Within optB86b-vdW, Nb3C [Cmcm] (remark: doubtful: it includes the strain energy of another functional's geometry) is found to have an energy of formation of -0.17 eV/atom.

calcium copper oxide (CaCu₂O₃) [Pmmn, no. 59] (-1.5% strain applied along the [100] axis) was studied in DFT-HSE06, where its volume equals 12.3 Å³/atom.

Within r2SCAN+D3(BJ), Sn₃S₂Se₂Te₂ [P3m1, no. 156] (0% unlike-species pairs, P3m1 ordering) is found to have a volume of 27.1 Å³/atom.

Within PBEsol+DMFT, Fe2ZnSi [P4/mmm] (+1.5% uniaxial strain along [001]) is found to have a largest lasting moment of a d shell in the paramagnet of 0.541 μB, a largest instantaneous moment of a d shell of 1.710 μB and a mass enhancement of the quasiparticles of 1.676.